Q: What does ωB97X-D3(BJ) give for gaseous GeHF2Cl⁻ (doublet, anion of: chlorodifluorogermane)?
A: The zero point energy (ZPE) is 0.329 eV, the harmonic frequency of the softest vibrational mode is 112 cm^-1 and the highest harmonic frequency ω_max is 1999 cm^-1.

Q: What does a collision-limit estimate on r2SCAN-D4//PBE0-D3(BJ) give for the gas-phase reaction WCp(CO)2(NO) → WCp(CO)2 + NO (remark: not checked against measurements; a ground state's spin is unsure)?
A: The upper limit of log10 k∞ (k∞ in s⁻¹) at 200 °C is -27.2, the upper limit of log10 k∞ (k∞ in s⁻¹) at 300 °C is -19.0 and the upper limit of log10 k∞ (k∞ in s⁻¹) at 400 °C is -13.3.

Task: estimate the DFT-r2SCAN result for wurtzite GaN with In on 25% of the cation sites (stress-free, one quasi-random Ga36In12N48 cell) (remark: not checked against measurements).
Answer: unit-cell edge length a 3.274 Å and lattice constant c 5.314 Å

Task: estimate the rev-vdW-DF2 on r2SCAN+rVV10 geometries result for one Li atom on free-standing monolayer 1T-PtSe2 with one Se vacancy in the upper face (remark: the same calculation in r2SCAN+rVV10 missed its lab check).
Answer: E_ads at the most favorable site, referenced to the isolated atom, positive for binding 2.66 eV, saddle-point energy for passing through, measured from the free-atom limit -1.48 eV, energy of the most strongly bound site measured from the adatom state on the pristine sheet -0.65 eV and energy change from an adatom on the pristine sheet to the transition state for crossing the sheet 0.53 eV